DFT results

## Y4IrAl [F-43m]
r2SCAN meta-GGA results
ħω_p: 1.27 eV
Fermi-surface rms average of v_F: 1.53 ×10⁵ m/s
ρ_0λ product: 52.9 ×10⁻¹⁶ Ω m²

## Sr5Ca [#59]
r2SCAN meta-GGA results
ħω_p: 3.01 eV
Fermi-surface rms average of v_F: 4.66 ×10⁵ m/s
ρ_0λ product: 27.6 ×10⁻¹⁶ Ω m²
smallest intraband plasma frequency: 2.91 eV
ω_p,max: 3.10 eV
ρ_0λ along the best axis: 26.5 ×10⁻¹⁶ Ω m²

## NiPtCuGa [#216]
r2SCAN meta-GGA results
ħω_p: 6.35 eV
Fermi-surface rms average of v_F: 6.09 ×10⁵ m/s
ρ_0λ product: 8.38 ×10⁻¹⁶ Ω m²
spin polarization P of the electric current: 16 %

## Gd3Pt2In3 [#189]
r2SCAN meta-GGA results
ħω_p: 2.78 eV
Fermi-surface rms average of v_F: 3.44 ×10⁵ m/s
ρ_0λ product: 25.2 ×10⁻¹⁶ Ω m²
smallest intraband plasma frequency: 2.11 eV
ω_p,max: 3.78 eV
ρ_0λ along the best axis: 15.1 ×10⁻¹⁶ Ω m²

## CaLa2Ga6 [P6/mmm]
r2SCAN meta-GGA results
ħω_p: 3.15 eV
Fermi-surface rms average of v_F: 4.47 ×10⁵ m/s
ρ_0λ product: 24.0 ×10⁻¹⁶ Ω m²
smallest intraband plasma frequency: 3.13 eV
ω_p,max: 3.16 eV
ρ_0λ along the best axis: 19.8 ×10⁻¹⁶ Ω m²

## La5Pb3 [#193]
r2SCAN meta-GGA results
ħω_p: 1.52 eV
Fermi-surface rms average of v_F: 2.52 ×10⁵ m/s
ρ_0λ product: 58.5 ×10⁻¹⁶ Ω m²
smallest intraband plasma frequency: 0.89 eV
ω_p,max: 2.31 eV
ρ_0λ along the best axis: 26.8 ×10⁻¹⁶ Ω m²

## ScNb3Sn2C2 [#156]
r2SCAN meta-GGA results
ħω_p: 4.19 eV
Fermi-surface rms average of v_F: 5.16 ×10⁵ m/s
ρ_0λ product: 15.5 ×10⁻¹⁶ Ω m²
smallest intraband plasma frequency: 2.09 eV
ω_p,max: 4.92 eV
ρ_0λ along the best axis: 11.6 ×10⁻¹⁶ Ω m²

## BaAl3Ge3 [#223]
r2SCAN meta-GGA results
ħω_p: 3.68 eV
Fermi-surface rms average of v_F: 9.66 ×10⁵ m/s
ρ_0λ product: 35.1 ×10⁻¹⁶ Ω m²

## LaY5Al4 [#123]
r2SCAN meta-GGA results
ħω_p: 2.73 eV
Fermi-surface rms average of v_F: 3.76 ×10⁵ m/s
ρ_0λ product: 27.0 ×10⁻¹⁶ Ω m²
smallest intraband plasma frequency: 1.97 eV
ω_p,max: 3.04 eV
ρ_0λ along the best axis: 22.0 ×10⁻¹⁶ Ω m²

## Mg3In3Sn2 [#47]
r2SCAN meta-GGA results
ħω_p: 7.81 eV
Fermi-surface rms average of v_F: 11.9 ×10⁵ m/s
ρ_0λ product: 10.0 ×10⁻¹⁶ Ω m²
smallest intraband plasma frequency: 7.29 eV
ω_p,max: 8.22 eV
ρ_0λ along the best axis: 9.24 ×10⁻¹⁶ Ω m²

## LaNi3Ga4 [#123]
r2SCAN meta-GGA results
ħω_p: 5.24 eV
Fermi-surface rms average of v_F: 5.44 ×10⁵ m/s
ρ_0λ product: 10.1 ×10⁻¹⁶ Ω m²
smallest intraband plasma frequency: 3.53 eV
ω_p,max: 5.91 eV
ρ_0λ along the best axis: 8.15 ×10⁻¹⁶ Ω m²

## BaTi4Se8 [#166]
r2SCAN+rVV10 results
ħω_p: 1.73 eV
Fermi-surface rms average of v_F: 2.28 ×10⁵ m/s
ρ_0λ product: 41.3 ×10⁻¹⁶ Ω m²
smallest intraband plasma frequency: 0.36 eV
ω_p,max: 2.11 eV
ρ_0λ along the best axis: 28.1 ×10⁻¹⁶ Ω m²

## Ca2CuSi [R3m]
r2SCAN+rVV10 results
ħω_p: 3.51 eV
Fermi-surface rms average of v_F: 4.15 ×10⁵ m/s
ρ_0λ product: 19.5 ×10⁻¹⁶ Ω m²
smallest intraband plasma frequency: 2.09 eV
ω_p,max: 4.04 eV
ρ_0λ along the best axis: 15.9 ×10⁻¹⁶ Ω m²

## HfIr6Al5 [#71]
r2SCAN meta-GGA results
ħω_p: 4.23 eV
Fermi-surface rms average of v_F: 6.40 ×10⁵ m/s
ρ_0λ product: 18.0 ×10⁻¹⁶ Ω m²
smallest intraband plasma frequency: 2.64 eV
ω_p,max: 6.14 eV
ρ_0λ along the best axis: 8.39 ×10⁻¹⁶ Ω m²

## TaNbInC [#187]
r2SCAN meta-GGA results
ħω_p: 4.31 eV
Fermi-surface rms average of v_F: 5.26 ×10⁵ m/s
ρ_0λ product: 15.1 ×10⁻¹⁶ Ω m²
smallest intraband plasma frequency: 2.99 eV
ω_p,max: 4.84 eV
ρ_0λ along the best axis: 12.5 ×10⁻¹⁶ Ω m²

## CoIn3 [#136]
r2SCAN meta-GGA results
ħω_p: 2.25 eV
Fermi-surface rms average of v_F: 4.21 ×10⁵ m/s
ρ_0λ product: 41.9 ×10⁻¹⁶ Ω m²
smallest intraband plasma frequency: 2.19 eV
ω_p,max: 2.36 eV
ρ_0λ along the best axis: 37.4 ×10⁻¹⁶ Ω m²